{"formula": "ZnCd2Al3Bi3S3", "sg": "Cm, No. 8", "xc": "PBEsol", "formation enthalpy [eV/atom]": -0.29}
{"formula": "Au3TaS3Te", "sg": "R3m, No. 160", "xc": "BEEF-vdW", "formation enthalpy [eV/atom]": -0.33}